DFT results

Calculations on the short-circuited TiN(111)/Pca2_1-Hf0.5Zr0.5O2(001)/TiN(111) heterostructure with each electrode terminated by its Ti plane (abrupt monodomain MFM stack, ordered alloy of 6 cation layers, rs-TiN strained to the ferroelectric's lattice, P with respect to cubic fluorite) with RPBE on r2SCAN+rVV10 geometries (remark: the same calculation in HSE06 missed its lab check; the film is so thin that its interfaces distort its middle; the film became distorted at an interface) yield an electron Schottky barrier height with polarization pointing away from the interface of 0.69 eV, an electron Schottky barrier height with polarization pointing toward the interface of 0.38 eV, a hole barrier height for polarization directed away from the interface of 3.37 eV and an E_F − E_V at the interface that the polarisation points towards of 3.69 eV.
With HSE06 + Boltzmann transport with a constant mean free path, we obtain for Zr3Cu2Zn (Fd-3m) (r2SCAN structure) (remark: not checked against measurements) a transverse orbital magnetoresistance ratio averaged over three axes for field times mean free path of 100 T nm of 5.5 %, a transverse orbital magnetoresistance ratio averaged over three axes for field times mean free path of 1000 T nm of 100 %, a longitudinal orbital MR ratio [ρ(B) − ρ(0)]/ρ(0) at Bℓ = 100 T nm, three-axis mean of 2.8 % and a longitudinal orbital MR ratio [ρ(B) − ρ(0)]/ρ(0) at Bℓ = 1000 T nm, three-axis mean of 26 %.
With LAK on r2SCAN geometries, we obtain for the 36 Ga atoms in amorphous Ga-Zn-O with Ga:Zn = 1:1 (pristine structure from quench run 1) (remark: such values missed their lab check; a learned potential made the glass) an all-site mean magnitude of C_Q (eQV_zz/h) for ⁷¹Ga of 15.8 MHz, a mean absolute ⁷¹Ga quadrupolar coupling constant C_Q over the 30 sites coordinated by 4 O atoms of 15.9 MHz and a mean absolute ⁷¹Ga quadrupolar coupling constant C_Q over the 6 sites coordinated by 5 O atoms of 15.3 MHz.
Calculations on the reaction Mo(CH2CHCH2)Cp(CO)* → Mo(CH2CHCH2)(CO)* + (Cp)* on Mo(111) with harmonic transition-state theory on rev-vdW-DF2 (remark: this method missed its lab check on barriers; DFT didn't follow the whole path) yield a log10(k_f/s⁻¹) at 200 °C of 9.4, a log10(k_f/s⁻¹) at 300 °C of 10.2, a log10(k_f/s⁻¹) at 400 °C of 10.7 and a lg(k_rev/s⁻¹) at 300 °C, site-normalised, unit coverages of 5.9.
Calculations on C_O-H_i in α-quartz SiO2 (net spin moment: 0 μB for charge +1, 1 μB for charge 0) with DD-r2SCAN yield a ΔQ in the one-dimensional configuration coordinate diagram (+1/0) of 1.80 amu^½ Å and a largest shift in atomic position between the relaxed +1 and 0 charge states of 0.15 Å.
With rev-vdW-DF2, we obtain for Ru(dmbd)(CO)3 adsorbed on Ru(0001) precovered with 7.5 O per nm² (1.59 nm² cell, dmbd: 2,3-dimethylbutadiene) (remark: an adsorbed state may be short-lived) a maximum C-O bond length within the adsorbate of 1.24 Å.
With r2SCAN+rVV10, we obtain for the reaction aniline → NHPh* + H* (by N-H scission, opening one of the surface's Si-Si bonds) on Si(100)(2×1) saturated with one OH/H pair per dimer (all OH on one side of the row) (1.18 nm² surface unit cell) (remark: this method missed its lab check on barriers; the saddle covers only part of the step) an E_a from the adsorbed state of 1.27 eV and a ΔE‡ relative to the separated reactants of 0.51 eV.
Calculations on an In atom (with a share of the trapped electrons; neighbours O at 2.09, 2.16, 2.18 and 2.19 Å; nearest metal Ga at 2.88 Å; 1.9 Å from the defect) at an O vacancy (charge 0; the missing O was bonded to 2 In, 1 Ga and 1 Zn; nearest metals Ga at 1.6 Å, In at 1.9 Å, Zn at 2.0 Å, In at 2.3 Å and In at 3.6 Å) in melt-quenched amorphous InGaZnO4 (quench rate 270 K/ps) with r2SCAN (remark: a learned potential made the glass) yield a Δn_s in the atomic sphere relative to the same atom without the defect of 0.07.
Calculations on a bilayer of H-WSTe (S-W-Te from the bottom) on WSe2 sliding from AbA BcB to AbA CaC stacking (stacking notation starts at the bottom, capitals mark anions, common in-plane lattice imposed on the layers) with LDA (remark: not checked against measurements) yield a peak interlayer shear stress (out of AbA BcB stacking) of 717 MPa.
With DD-r2SCAN, we obtain for Si_Hf-O_i in HfZrO4 (Pc) (ordered alloy, lowest-energy configuration for each charge state) (remark: not checked against measurements) a (2+/0) level relative to the valence band maximum of 1.54 eV, a pressure coefficient of ε(+2/0) − E_V of -14 meV/GPa and a ∂(E_CBM − ε(+2/0))/∂P of 28 meV/GPa.
With HSE06 + Boltzmann transport with a constant mean free path, we obtain for YRu2Si2 (I4/mmm) (r2SCAN structure) (remark: the same calculation in r2SCAN missed its lab check) an apparent carrier concentration from the magnitude of the mean Hall coefficient at 295 K of 3.71 ×10²² cm⁻³ and a Hall mobility per nanometre of carrier mean free path (T = 295 K) of 1.21 cm2/V·s.
Calculations on an isolated pair of neutral Ar and Kr atoms (lowest electronic state found, relative to the separate atoms) with scalar-relativistic CCSD(T) (remark: the same calculation in r2SCAN missed its lab check on noble gases' repulsion below 80 eV) yield a potential energy of interaction with the atoms 0.4 Å apart of 2360.1 eV, a potential energy of interaction with the atoms 0.45 Å apart of 1720.4 eV, a potential energy of interaction with the atoms 0.5 Å apart of 1249.0 eV, a potential energy of interaction with the atoms 0.6 Å apart of 711.9 eV, a potential energy of interaction with the atoms 0.7 Å apart of 446.0 eV and a potential energy of interaction with the atoms 0.8 Å apart of 296.2 eV.
With r2SCAN+rVV10, we obtain for single-layer SnS with the SnS structure (ε_zigzag = -2%, armchair axis fixed, relaxed from a polar configuration) (remark: not checked against measurements) an a_armchair of 4.336 Å, an in-plane lattice constant along zigzag of 3.885 Å, a geometric thickness (between the outermost planes of atomic centers) of 3.01 Å, an in-plane polar displacement of the cations along the armchair (AC) direction of 0.418 Å, a 2D in-plane polarization P_in of 352 pC/m and a cation effective charge over the full polar displacement of 4.4 e.
Calculations on the gas-phase reaction BiH2(OH) → BiH2 + OH with a collision-limit estimate on r2SCAN-D4//PBE0-D3(BJ) (remark: not checked against measurements) yield a log10 of the upper limit to the high-pressure-limit rate constant (s⁻¹) at 200 °C of -12.8, a log10 of the upper limit to the high-pressure-limit rate constant (s⁻¹) at 300 °C of -7.6 and a log10 of the upper limit to the high-pressure-limit rate constant (s⁻¹) at 400 °C of -3.9.
Calculations on the intermediate in the aqueous oxidation of the Si-H bond of SiH(GeH3)2-H (a cluster model of SiGe) by H2O2 (3 further explicit waters, etchant at 1 mol/L, multistep oxidation; at this point: adduct) with B3LYP-D4/C-PCM yield a Si-H bond distance (bond to the leaving group) of 1.544 Å, a new-bond length d(Si–O) of 2.059 Å and an angle θ between the newly formed bond and the bond to the leaving group (LG) of 175 degrees.
Calculations on an isolated pair of neutral Ru and Cs atoms (lowest electronic state found, relative to the separate atoms) with scalar-relativistic PBE0 (remark: not checked against measurements) yield a potential energy of interaction with the atoms 1.4 Å apart of 46.37 eV, a potential energy of interaction with the atoms 1.5 Å apart of 29.45 eV, a potential energy of interaction with the atoms 1.6 Å apart of 18.18 eV, a potential energy of interaction with the atoms 1.8 Å apart of 6.104 eV, a potential energy of interaction with the atoms 2 Å apart of 1.310 eV and a potential energy of interaction with the atoms 2.2 Å apart of -0.217 eV.
Calculations on the fcc Cu Σ17(410)[001] STGB with a solute P atom (solute at the Cu site with the most free volume, 1 atom per 0.79 nm²) with r2SCAN (remark: this method missed its lab check) yield a dopant or impurity segregation energy, bulk Cu substitutional site as zero (negative if trapped) of 0.00 eV.
With PBE0-D3(BJ)//ωB97X-D3(BJ), we obtain for the gas-phase dissociative electron attachment e⁻ + PdCpF → PdCp + F⁻ (remark: not checked against measurements; a ground state's spin is unsure; a structure keeps a stray imaginary mode) a 0 K thermochemical threshold energy of 0.50 eV.
Calculations on a Ge dangling bond (backed by three Ge) with added H near the interface of GeO2 on Ge(001) (model 2) (2.3 angstroms inside the germanium from interface 1) with HSE06 (remark: one site in one model; a lower structure may be missing; not checked against measurements) yield an E_b(H) at constant q = 0 (vs. free H atom, E_b > 0 means bound) of 3.13 eV, a binding energy E_b with respect to a free H atom (E_F at the Ge VBM, E_b > 0 if bound) of 3.11 eV, a BE relative to gas-phase atomic H (E_F = (E_C + E_V)/2 of Ge, positive = favorable binding) of 2.78 eV and an energy required to remove H as a free atom with E_F at the bottom of the Ge conduction band of 2.44 eV.
Calculations on NbO(O2)2(OH)²⁻ (aq) (roughly pentagonal pyramidal, singlet, ligand bound by 4 O; ligand, in any protonation state: peroxide) with ωB97M-V/SMD//B3LYP-D4 with 12 explicit outer waters yield an intrinsic atomic orbital charge summed over the explicit outer waters of -0.57 e.
With a collision-limit estimate on CCSD(T)//PBE0-D3(BJ), we obtain for the gas-phase reaction SiHCl3 → SiCl3 + H (remark: not checked against measurements) a log10 of the upper limit to the high-pressure-limit rate constant (s⁻¹) at 200 °C of -25.9, a log10 of the upper limit to the high-pressure-limit rate constant (s⁻¹) at 300 °C of -18.4 and a log10 of the upper limit to the high-pressure-limit rate constant (s⁻¹) at 400 °C of -13.2.
Calculations on C trapped at a vacancy of Ta in TaN (P-6m2) with r2SCAN+rVV10 on rescaled r2SCAN geometries (remark: not checked against measurements) yield a base-10 logarithm of the number of vacancies per host atom needed to bind half of the carbon atoms at 100 °C of -41.5, a base-10 logarithm of the number of vacancies per host atom needed to bind half of the carbon atoms at 400 °C of -23.0 and a base-10 logarithm of the number of vacancies per host atom needed to bind half of the carbon atoms at 800 °C of -14.4.
With r2SCAN with HSE06 band edges, we obtain for the O_i defect in GaN (under the most favourable growth conditions for the dopant, Δμ_O = -3.3 eV relative to the elemental phase) (remark: a lower state may be missing; not checked against measurements) a ΔE_f(q = +2) with the Fermi energy at the VBM of 4.47 eV, a ΔE_f(q = +1) with the Fermi energy at the VBM of 3.95 eV, a ΔE_f(q = 0) with the Fermi energy at the VBM of 5.12 eV, a ΔE_f(q = -1) with the Fermi energy at the VBM of 8.60 eV, a ΔE_f(q = -2) with the Fermi energy at the VBM of 10.48 eV and a defect formation energy E^f for a mid-gap Fermi level of 5.12 eV.
With r2SCAN+rVV10, we obtain for isolated Cu atom on substrate-free 1T-HfSe2 single layer with a cross-layer Se vacancy pair on nearest-neighbour top and bottom sites (remark: this method missed its lab check; the empty opening is metastable) a binding energy at the most stable site, relative to the free atom (positive = bound) of 4.00 eV, an energy of the transition state for crossing the sheet, with the free atom as zero of -3.28 eV, an E_f at the lowest-energy site (μ_Cu = bulk Cu) of 0.13 eV, an E_TS for penetration vs. bulk Cu of 0.85 eV, a ΔE_min (ref. adatom on pristine sheet) of -1.13 eV and a saddle-point energy for permeation through the sheet, relative to an adatom on the pristine sheet of -0.41 eV.